Task: estimate the GGA-PBE result for Fe2Co3Pt3 [P-4m2] (-1.2% uniaxial strain along [001]).
Answer: unit cell dimension a 3.760 Å, cell parameter along the c axis 7.397 Å, volumetric mass density 13.88 g/cm^3, mean NN distance 2.601 Å, min. Co–1NN distance 2.580 Å and longest Co bond length in the first coordination shell 2.691 Å